Computed values

We ran r²SCAN on the (1 0 0) surface plane of tetragonal Cu8P (I4/mmm, tetragonal) (15.1 Å film) and found that its surface energy is 1.57 J/m². When a (110) film of RuCo2Al (about 8 Å thick) is calculated with GGA-PBEsol, the lattice constant a is 4.083 Å, the lattice constant b is 5.774 Å, the mean distance to the nearest neighbour is 2.446 Å and the height between the outermost atoms is 6.252 Å. We ran r2SCAN+D3(BJ)-ATM on Zn2V3O8 (C2/m) and found that its computed gap between filled and empty levels is 0.267 eV. We ran GGA-PBEsol on the point defect Cr_{Ti} (site 2 of 2) in γ-trititanium pentaoxide (1 in 12) (remark: doubtful) and found that its substitution energy is 2.63 eV. When the point defect Zr_{Hf} in tetragonal CaHf2Ir2 (I4/mmm, tetragonal) (1 in 10) is calculated with BEEF-vdW (remark: doubtful: it includes the strain energy of another functional's geometry), the substitution energy is 0.16 eV. We ran GGA-PBEsol on tetragonal MnCo4 (I4/m, tetragonal) (remark: doubtful) and found that its elastic constant C13 is 146.6 GPa, its elastic constant C33 is 315.3 GPa, its elastic constant C44 is 201.5 GPa, its largest spin moment on one atom is 1.820 μB, its Poisson's ratio (Hill average) is 0.219 and its longitudinal speed of sound in a polycrystal is 6.438 km/s. We ran HSEsol on Sr2WAgO6 (C2/m) and found that its density of states within about 0.4 eV of the Fermi level is 0.192 states/eV per atom. We ran HSE03 on the (1 1 0) surface plane of tetragonal Au8Ge (I4/mmm, tetragonal) (18.5 Å film) and found that its computed band gap is 0.00 eV.